[r²SCAN] CsCl-type IrAl(110) / about 10 Å of melt-quenched TiN / CsCl-type IrAl(110) junction, the lowest in energy of 3 small samples, listed from the bottom up, close-packed rows parallel (remark: a learned potential made the glass): net Bader charge on the lower IrAl per unit interface area = -2.0 e/nm², net Bader charge of the TiN normalised by interface area = 2.8 e/nm², net Bader charge per unit area of the upper IrAl = -0.8 e/nm²